{"formula": "hydroxylated α-Al2O3(0001), with 15.3 bridging OH per nm²", "case": "C atom (in C8H8O2Ru; bonded to H, 2 C and Ru; C-C 1.43 to 1.52 Å, C-Ru 2.25 Å; one of 2 alike) of the adsorbed product of the step Ru(chd)(CO)3 → Ru(chd)(CO)2* + CO (chd = 1,3-cyclohexadiene), coverage 0.73 per nm²", "xc": "HSE06 ΔSCF on r²SCAN+rVV10 geometries", "remark": "not checked against measurements; the product may have lower forms", "core-level C 1s binding-energy shift (relative to C bonded to H, 2 C and Ru in gaseous Ru(chd)(CO)3, 1.43, 1.51 and 2.22 Å from its heavy neighbours) [eV]": -1.62}
{"formula": "amorphous SiO2 after drying, with 1.4 free OH/nm² and exposed, strained Si centers", "case": "C atom (in C2H6Al; bonded to 3 H and Al; one of 2 alike) of reacted AlMe3 (split into C2H6Al (on O) and CH3 (on Si)), coverage 0.69 per nm²", "xc": "PBEsol ΔSCF on r²SCAN+rVV10 geometries", "remark": "not checked against measurements; one small patch, and a learned potential made the glass; the surface is metastable, as it has a lower form; other products may be lower", "C 1s binding energy shift relative to C bonded to 3 H and Al in gas-phase trimethylaluminum [eV]": -0.53}
{"formula": "bare TiN(100)", "case": "C atom (in C3H8N; bonded to 3 H and N) of the adsorbed product of the step Hf(NEtMe)4 → Hf(NEtMe)3* + NEtMe*, coverage 0.86 per nm²", "xc": "PBEsol ΔSCF on r²SCAN+rVV10 geometries", "remark": "not checked against measurements; the product may have lower forms; the hole is probably overscreened in this small cell", "core-level C 1s binding-energy shift (relative to C bonded to 3 H and N in gaseous Hf(NEtMe)4, after adding the adsorbate-free surface's work function) [eV]": -1.72}
{"formula": "bare Ru(0001) slab", "case": "C atom (bonded to 3 F and C) of intact adsorbed CF3COOH, coverage 0.99 per nm²", "xc": "r²SCAN ΔSCF on r²SCAN+rVV10 geometries", "remark": "not checked against measurements", "C 1s XPS chemical shift vs. C bonded to 3 F and C in CF3COOH vapor with the adsorbate-free substrate's work function added [eV]": -3.02, "C 1s core-level shift in the initial-state approximation (referenced to C bonded to 3 F and C in gas-phase CF3COOH, with the pre-adsorption work function added) [eV]": -0.54, "final-state term of the C 1s CLS (ref. C bound to 3 F and C in CF3COOH gas, adsorbate-free surface WF added) [eV]": -2.48}
{"formula": "O-covered Ir(111) (0.25 ML, fcc sites, 2×2)", "case": "C atom (in C2H5O; bonded to 2 H, O and C) of reacted Si(OEt)4 (split into C6H15O3Si (on Ir and O) and C2H5O (on Ir)), coverage 0.98 per nm²", "xc": "PBEsol ΔSCF on r²SCAN+rVV10 geometries", "remark": "not checked against measurements; other products may be lower", "core-level C 1s binding-energy shift (relative to C bonded to 2 H, O and C in gaseous Si(OEt)4, after adding the adsorbate-free surface's work function) [eV]": -1.47}
{"formula": "clean (110)-oriented RuAl surface", "case": "C atom (in C6H18N3Si; bonded to 3 H and N; one of 6 alike) of reacted SiH(NMe2)3 (split into C6H18N3Si (on Ru) and H (on Ru)), coverage 1.00 per nm²", "xc": "r²SCAN ΔSCF on r²SCAN+rVV10 geometries", "remark": "not checked against measurements; other products may be lower; the hole is probably overscreened in this small cell; a charge-transfer final state, so the main line may lie higher", "C 1s CLS (ref.: C bonded to 3 H and N in SiH(NMe2)3 gas, WF of adsorbate-free surface added) [eV]": -0.52, "final-state (screening) part of the C 1s shift (relative to C bonded to 3 H and N in gaseous SiH(NMe2)3, after adding the adsorbate-free surface's work function) [eV]": -1.55}
{"formula": "bare Co(0001) slab", "case": "C atom (in C2H6Si; bonded to 3 H and Si; one of 2 alike) of reacted SiMe3Cl (split into C2H6Si (on Co), CH3 (on Co) and Cl (on Co)), coverage 1.19 per nm²", "xc": "PBEsol ΔSCF on r²SCAN+rVV10 geometries", "remark": "not checked against measurements; other products may be lower", "C 1s core-level shift relative to C bonded to 3 H and Si in gas-phase SiMe3Cl (adsorbate-free surface's work function added) [eV]": -1.31}
{"formula": "bare Mo(110) slab", "case": "C atom (in CH3; bonded to 3 H, and to 3 Mo of the surface; one of 2 alike) of reacted InMe3 (split into CH3In (on Mo) and 2 × CH3 (on Mo)), coverage 0.89 per nm²", "xc": "RPBE ΔSCF on r²SCAN+rVV10 geometries", "remark": "not checked against measurements; other products may be lower", "C 1s XPS chemical shift vs. gas-phase In(CH3)3 (C bonded to 3 H and In) after adding the surface's pre-adsorption work function [eV]": -0.64}
{"formula": "unpassivated silicon (100) in the p(2×2) tilted-dimer structure", "case": "C atom (bonded to 3 H and C; one of 4 alike) of intact adsorbed Si(OEt)4, coverage 0.85 per nm²", "xc": "r²SCAN ΔSCF on r²SCAN+rVV10 geometries", "remark": "not checked against measurements; at best metastable, as a reacted form is lower", "core-level C 1s binding-energy shift (relative to C bonded to 3 H and C in gaseous Si(OEt)4) [eV]": -0.24, "initial-state part of the C 1s shift (relative to C bonded to 3 H and C in gaseous Si(OEt)4) [eV]": 1.33, "final-state (screening) part of the C 1s shift (relative to C bonded to 3 H and C in gaseous Si(OEt)4) [eV]": -1.57}
{"formula": "bare Cu(111) slab", "case": "C atom (in C6H6N; bonded to N and 2 C) of the adsorbed product of the step aniline → NHPh* + H* (aniline dissociates at a bond to H), coverage 1.14 per nm²", "xc": "RPBE ΔSCF on r²SCAN+rVV10 geometries", "remark": "not checked against measurements; the product may have lower forms", "core-level C 1s binding-energy shift (relative to C bonded to N and 2 C in gaseous aniline, after adding the adsorbate-free surface's work function) [eV]": -1.29}
{"formula": "clean (110)-oriented NiAl surface", "case": "C atom (bonded to O, and to Ni of the surface) of intact adsorbed CO, coverage 1.08 per nm²", "xc": "r²SCAN ΔSCF on r²SCAN+rVV10 geometries", "remark": "not checked against measurements", "ΔBE(C 1s) vs. C bonded to O in CO(g) (adsorbate-free surface work function Φ added) [eV]": -5.35, "initial-state contribution to the C 1s core-level shift relative to C bonded to O in gas-phase CO, with the work function of the adsorbate-free surface added [eV]": 0.71, "final-state component ΔE_final of the C 1s shift from C bonded to O in CO gas, after addition of the work function of the surface without adsorbate [eV]": -6.06}
{"formula": "monoclinic HfO2(-111) hydroxylated to 2.3 bridged and 2.3 terminal OH groups/nm²", "case": "C atom (bonded to 3 H and Si; one of 2 alike) of intact adsorbed SiMe2(NMe2)2, coverage 0.76 per nm²", "xc": "HSE06 ΔSCF on r²SCAN+rVV10 geometries", "remark": "not checked against measurements", "change in C 1s binding energy from that of C bonded to one Si and 3 H in bis(dimethylamino)dimethylsilane vapour [eV]": -0.13}
{"formula": "cubic C", "sg": "Fd-3m", "case": "Al_C-V_C complex, charge -3, atom: C with 3 C at 1.51 to 1.52 Å and 1 Al at 2.00 Å, 2.0 Å from the defect", "xc": "HSE06 ΔSCF on r²SCAN geometries", "remark": "such values missed their lab check", "C 1s XPS chemical shift relative to the defect-free host [eV]": -4.94}
{"formula": "4H-CSi", "case": "C_Si-F_C complex, 4H polytype, charge +3, on the Si site with 4 C at 1.88 to 1.89 Å and the C site with 4 Si at 1.88 to 1.90 Å, atom: C with 3 C at 1.52 to 1.53 Å, part of the defect", "xc": "r²SCAN ΔSCF", "remark": "such values missed their lab check; less sure, as charge may have moved towards the hole", "ΔE_B(C 1s) relative to the perfect-crystal C site average [eV]": 4.31, "final-state term of the C 1s CLS (referenced to the mean of all C sites in the defect-free bulk) [eV]": -0.62}
{"formula": "monoclinic ZrO2(-111) hydroxylated to 4.5 bridged OH groups/nm²", "case": "C atom (in C9H24N3Zr; bonded to 2 H, N and C; one of 3 alike) of the adsorbed product of the step O-H* + Zr(NEtMe)4 → O-Zr(NEtMe)3* + HNEtMe, coverage 0.75 per nm²", "xc": "HSE06 ΔSCF on r²SCAN+rVV10 geometries", "remark": "not checked against measurements; the product may have lower forms", "core-level C 1s binding-energy shift (relative to C bonded to 2 H, N and C in gaseous Zr(NEtMe)4) [eV]": -0.62}
{"formula": "β-Si3N4 (0001) with surface densities of 6.0 nm⁻² for NH2 and 6.0 nm⁻² for NH", "case": "C atom (in C5MoO5; bonded to O and Mo; C-O 1.15 Å, C-Mo 2.04 Å; one of 4 alike) of the adsorbed product of the step Mo(CO)6 → Mo(CO)5* + CO, coverage 0.67 per nm²", "xc": "PBEsol ΔSCF on r²SCAN+rVV10 geometries", "remark": "not checked against measurements; the product may have lower forms", "core-level C 1s binding-energy shift (relative to C bonded to O and Mo in gaseous hexacarbonylmolybdenum) [eV]": -2.57}
{"formula": "clean (10-10)-oriented AlN surface", "case": "C atom (bonded to 2 H, C and S) of intact adsorbed EtSH, coverage 1.08 per nm²", "xc": "PBEsol ΔSCF on r²SCAN+rVV10 geometries", "remark": "not checked against measurements; at best metastable, as a reacted form is lower", "core-level C 1s binding-energy shift (relative to C bonded to 2 H, C and S in gaseous EtSH) [eV]": -0.65}
{"formula": "SiO2/4H-SiC structure (polar faces) after nitridation", "case": "C atom (bonded to 4 Si at 1.85 to 1.97 Å; 3.7 Å from the defect's centre; 3.9 Å into the 4H-SiC from the interface at the Si face (0001) of 4H-SiC) at interstitial H (charge -1; 2.5 Å into the 4H-SiC from the interface at the Si face (0001) of 4H-SiC) in a stack", "xc": "r²SCAN ΔSCF on HSE06 geometries", "remark": "atoms' shifts narrowly missed their lab check; one small model of the interface", "C 1s core-level shift relative to the same atom in the defect-free structure [eV]": -0.60}
{"formula": "dimer-reconstructed Si0.5Ge0.5(100) bearing OH on Si and H on Ge in all dimers, in an alternating left-right pattern along the row", "case": "C atom (in C5H8O2; bonded to H and 2 C) of reacted acetylacetone (enol) (inserted into a surface Ge-Si bond), coverage 0.82 per nm²", "xc": "HSE06 ΔSCF on r²SCAN+rVV10 geometries", "remark": "not checked against measurements; one random arrangement of the alloy; other products may be lower", "shift in carbon 1s binding energy from that of carbon bonded to hydrogen and 2 carbon atoms in acetylacetone vapour [eV]": -1.58}
{"formula": "(111)-oriented CoSi2 with a bare surface ending in the atomic planes Si, Co, Si", "case": "C atom (in CH3; bonded to 3 H, and to Si of the surface) of reacted ZnMe2 (split into CH3Zn (on Co) and CH3 (on Si)), coverage 0.91 per nm²", "xc": "PBEsol ΔSCF on r²SCAN+rVV10 geometries", "remark": "not checked against measurements; other products may be lower", "core-level C 1s binding-energy shift (relative to C bonded to 3 H and Zn in gaseous ZnMe2, after adding the adsorbate-free surface's work function) [eV]": -1.20}
{"formula": "clean amorphous InGaZnO4 surface", "case": "C atom (bonded to 3 H and N; one of 8 alike) of intact adsorbed Ti(NMe2)4, coverage 0.86 per nm²", "xc": "PBEsol ΔSCF on r²SCAN+rVV10 geometries", "remark": "not checked against measurements; one small patch, and a learned potential made the glass; at best metastable, as a reacted form is lower", "C 1s XPS chemical shift vs. C bonded to 3 H and N in gas-phase Ti[N(CH3)2]4 [eV]": 0.20}
{"formula": "clean NiSi(010) surface (indexed in Pnma with b as the shortest axis)", "case": "C atom (in CO; bonded to O, and to Ni of the surface) of reacted Mo(CO)6 (split into C5MoO5 (on Ni and Si) and CO (on Ni)), coverage 0.89 per nm²", "xc": "RPBE ΔSCF on r²SCAN+rVV10 geometries", "remark": "not checked against measurements; the thin slab distorts; the surface is metastable, as it has a lower form; other products may be lower", "C 1s core-level shift (work function of the adsorbate-free surface added) with respect to C bound to O and Mo in gaseous molybdenum hexacarbonyl [eV]": -2.42}
{"formula": "bare Al(111) slab", "case": "C atom (bonded to 3 H and C) of intact adsorbed EtSH, coverage 0.91 per nm²", "xc": "r²SCAN ΔSCF on r²SCAN+rVV10 geometries", "remark": "not checked against measurements; the hole is probably overscreened in this small cell", "core-level C 1s binding-energy shift (relative to C bonded to 3 H and C in gaseous EtSH, after adding the adsorbate-free surface's work function) [eV]": -1.07, "final-state (screening) part of the C 1s shift (relative to C bonded to 3 H and C in gaseous EtSH, after adding the adsorbate-free surface's work function) [eV]": -1.92}
{"formula": "bare Rh(111)", "case": "C atom (bonded to H and 2 C, and to Rh of the surface; one of 2 alike) of intact adsorbed MgCp2, coverage 1.01 per nm²", "xc": "PBEsol ΔSCF on r²SCAN+rVV10 geometries", "remark": "not checked against measurements; partly dissociated, with a bond stretched by over 18%; at best metastable, as a reacted form is lower", "core-level C 1s binding-energy shift (relative to C bonded to H, 2 C and Mg in gaseous MgCp2, after adding the adsorbate-free surface's work function) [eV]": -0.74}